Computed values

Formula  System  Method  Remark  Core-level Al 2p3/2 binding-energy shift (relative to the substrate's own line) [eV]
amorphous Al2O3 with 7.2 OH per nm²  surface Al atom (bonded to 5 O, and to F of the adsorbate; 1.9 Å below the adsorbate-free surface's top heavy atom) beside intact adsorbed XeF2, coverage 0.90 per nm²  HSE06 ΔSCF on r2SCAN+rVV10 geometries  its lab check passed, but had no case like this; one small patch, and a learned potential made the glass; the surface is metastable, as it has a lower form; at best metastable, as a reacted form is lower  0.90